DFT results

| Compound | Symmetry | System | Method | Result | lab value |
|---|---|---|---|---|---|
| Ta3Si3C5 | Cm | biaxial ε_∥ = +3%, (001) plane | MS2 | average DOS within approximately ±0.4 eV of the Fermi level 0.216 states/eV per atom | - |
| ordered GeS0.5Te0.5 | Cm | -2.25% equibiaxial strain in (100), other strain components zero | DFT (LDA) | strain energy 10.83 meV atom⁻¹; half-trace of the in-plane stress tensor (compression negative) -3.525 GPa | - |
| cadmium metastannate (CdSnO3) | R32 | - | DFT-PBEsol | cell parameter a 5.581 Å; c-axis lattice parameter 14.42 Å; D_calc 7.151 g cm⁻³; average nearest-neighbor distance 2.115 Å; minimum first-shell distance around O 2.071 Å; distance from oxygen to the furthest atom in its first coordination sphere 2.196 Å | CdSnO3 (perovskite type, Pnma): density = 7.615 g/cm³ (X-ray cell volume) |
| ordered Cd0.25Zn0.25Hg0.5Te | P-42m | +3% [001] uniaxial strain, lateral dimensions fixed | Stillinger-Weber (force field) | lowest ω_opt(Γ) (< 0 if imaginary) 55.84 cm-1 | - |
| tin zinc telluride SnZn3Te4 | P4/mmm | at 2 GPa | DFT (LDA) | average DOS within approximately ±0.2 eV of the Fermi level 0.294 states/eV per atom | - |
| intermetallic LiMg14Zr | Amm2 | - | DFT-PBEsol | ΔE_f 0.03 eV per atom | - |
| BaCd2P2 | P-3m1 | - | CHGNet 0.3.0 (machine-learned potential) | compression modulus 34 GPa | - |
| intermetallic Fe2Pt | I4/mmm | - | DFT-PBEsol | average DOS within approximately ±0.2 eV of the Fermi level 0.929 states/eV per atom; mean Fermi velocity ⟨v_F⟩ 3.281 10⁵ m/s; spin polarization near the Fermi level -63.77 %; maximum site-projected spin moment 2.699 μ_B | - |